First-principles data

According to rev-vdW-DF2, the band of the Si-B stretch of BH2 bonded to Si (one mode per cell) at the reacting site after the step BH3(g) → BH2* + H* (at the two atoms of one dimer (bare Si and bare Si)) on clean Si(001)-2×1 (2.4 nm² cell) (remark: the product may have lower forms) has a harm. freq. of 680 cm⁻¹.
According to r²SCAN+rVV10, the band of the wag of NH2 bonded to Hf and Si (one mode per cell) at the reacting site after the step N-Hf(NH2)(NEtMe)2* + NH3 → N-Hf(NH2)2(NEtMe)* + HNEtMe (earlier: Hf(NEtMe)4 binds at N-H and loses NEtMe as HNEtMe, then NH3 replaces the grafted group's NEtMe with NH2, releasing HNEtMe) on β-Si3N4(0001) (NH2: 6.0 nm⁻², NH: 6.0 nm⁻²) (computational cell 1.5 nm² in area) (remark: such values missed their lab check in r2SCAN+rVV10; the product may have lower forms) has a harm. freq. of 816 cm⁻¹.
At the rev-vdW-DF2 level, the band of the antisymmetric C-H stretch of CH2 bonded to C and O (mixed with the antisymmetric C-H stretch of CH3 bonded to C; one mode per cell) at the reacting site after the step O-H* + SiMe3(OEt) → O-SiMe2(OEt)* + CH4 on amorphous SiO2 with a surface OH density of 4.1 nm⁻² (computational cell 1.5 nm² in area) (remark: such values missed their lab check in r2SCAN+rVV10; one small patch, and a learned potential made the glass; the product may have lower forms) shows a harm. freq. of 3000 cm⁻¹.
According to RPBE at r²SCAN's lattice, a N atom occupying an O lattice site (NO) in o-hafnium oxide (Pca2_1, no. 29) (charge +3, at a 3-fold site of O, C1 symmetry, local vibrational mode: the 2nd highest of 2, an asymmetric O-N-Hf stretch) (remark: its lab check passed, but had no case like this; may lie within the host's longitudinal optical band) has a harm. freq. of 794 cm⁻¹.
According to r²SCAN+rVV10, a loss peak (mostly the antisymmetric deformation of CH3 bonded to N; the lower in wavenumber of 2 such) in the infrared difference spectrum (after less before, reacting groups only, field normal to the surface, 20 cm-1 line width) of the step O-H* + O-SiMe2(NMe2)* → (O)2SiMe2* + HNMe2 (earlier: SiMe2(NMe2)2 binds at O-H and loses NMe2 as HNMe2) on amorphous InGaZnO4 with a surface OH density of 6.9 nm⁻² (computational cell 1.2 nm² in area) (remark: such values missed their lab check in r2SCAN+rVV10; one small patch, and a learned potential made the glass; the product may have lower forms) has a harm. freq. of 1477 cm⁻¹.
According to r2SCAN meta-GGA, the N-Sc pair (N_i–Sc_Ga) in wurtzite gallium nitride (charge +1, Cs symmetry, local vibrational mode: the highest of 2, mainly a stretch of N-N) has a harm. freq. of 1540 cm⁻¹, a harmonic LVM frequency (defect nitrogen as ¹⁵N instead of ¹⁴N) of 1513 cm⁻¹ and a harmonic LVM frequency (¹⁵N instead of ¹⁴N on one atom 1.26 Å away from the defect nitrogen) of 1516 cm⁻¹.
According to r2SCAN meta-GGA, the N-Ca pair (NO–CaY) in cubic yttrium oxide (Ia-3, no. 206) (charge +3, C1 symmetry, local vibrational mode: the highest of 3) (remark: its lab check passed, but had no case like this) has a harm. freq. of 1079 cm⁻¹ and a harmonic LVM frequency (defect nitrogen as ¹⁵N instead of ¹⁴N) of 1058 cm⁻¹.
According to r²SCAN+rVV10, the band of the up-and-down vibration of H bonded to three Mo (mixed with the in-plane vibration of H bonded to three Mo; one mode per cell) at the reacting site before the step C5H5* + H* → CpH (earlier: CpH dissociates at a bond to H) on adsorbate-free Mo(110) (computational cell 1.1 nm² in area) (remark: such values missed their lab check in r2SCAN+rVV10) has a harm. freq. of 1160 cm⁻¹ and a harmonic vibrational frequency upon H-to-D isotopic substitution of 820 cm⁻¹.
At the GGA-PBEsol level, the band of the Ru-C stretch of C bonded to O and Ru (one mode per cell) at the reacting site after the step CoCp(CO)2 → Co(C5H5)(CO)* + CO* on bare Ru(0001) (1.0 nm² cell) (remark: such values missed their lab check in r2SCAN+rVV10; the product may have lower forms) shows a harm. freq. of 503 cm⁻¹.
At the RPBE at r²SCAN's lattice level, the vacancy-S pair (VGa–SAs) in ZB gallium arsenide (charge -2, C3v symmetry, local vibrational mode: the only one, 2-fold degenerate) (remark: may lie within the host's longitudinal optical band) shows a vibrational wavenumber in the harmonic approximation using a cell with 64 sites and a single k point of 295 cm⁻¹.
At the rev-vdW-DF2 level, the band of the rock of CH3 bonded to Si (the highest in wavenumber of 3 such; 3 modes per cell) at the reacting site after the step SiMe3(NMe2) → SiMe3* + NMe2* on bare InAs(110) (computational cell 1.6 nm² in area) (remark: the product may have lower forms) shows an intensity-weighted band centre (harmonic) of 829 cm⁻¹.
According to rev-vdW-DF2, the band of the in-plane vibration of H bonded to three Rh (the lower in wavenumber of 2 such; one mode per cell) at the reacting site before the step Me* + H* → CH4 (earlier: CH4 dissociates at a bond to H) on adsorbate-free Rh(111) (computational cell 1.0 nm² in area) (remark: such values missed their lab check in r2SCAN+rVV10) has a harm. freq. of 722 cm⁻¹.
According to GGA-PBEsol, the band of the Al-O stretch of OH bonded to two Al (one mode per cell) at the reacting site after the step O-H* + SiCl4 → O-SiCl3* + HCl on hydroxyl-covered (0001) face of alpha-Al2O3 with 15.3 bridged OH groups/nm² (computational cell 1.4 nm² in area) (remark: such values missed their lab check in r2SCAN+rVV10; the product may have lower forms; less sure, as it couples to atoms that were held) has a harm. freq. of 669 cm⁻¹.